Computed values

## HfS8Ti3 (space group Cmmm)
WC results
heat of formation: -1.45 eV/atom

## In2GaAl3SbAs5 (space group Cm)
PET-OMat-S (machine-learned potential) results
average volume per atom: 26.5 Å³/atom

## FeRh, (110) film, thickness: approx. 10 Å
revPBE results
net magnetization: 2.11 μ_B/atom

## Al3As5In2 (space group C2), neutral indium-on-arsenic antisite defect (In_As) (site 3 of 3), 40 atoms/cell
DFT-PBE results
mean outward NN displacement Δr around the defect: 0.162 Å
largest displacement magnitude among host-lattice atoms: 0.238 Å

## LiNbO3-type LiO3Ta, neutral lithium vacancy (V_Li), vs. pure elements, 40 atoms/cell
SevenNet-0 (machine-learned potential) results
ΔE_f: 4.31 eV

## pyrite-type PdSb2
DFT-PBEsol results
density of states N(E) averaged over approximately E_F ± 0.4 eV: 0.337 states/eV per atom

## rhombohedral Sb (space group R-3m), (11-20) surface, 4.4 Å film
DFT-PBE results
surface energy σ: 0.24 J/m^2

## Mo
DFT-PBE results
unit-cell edge length a: 3.158 Å
density ρ: 10.11 g/cm3
mean NN distance: 2.735 Å
smallest interatomic separation: 2.735 Å
measured: a = 3.146 Å (bcc, 298 K), density = 10.2 g/cm³ (cubic)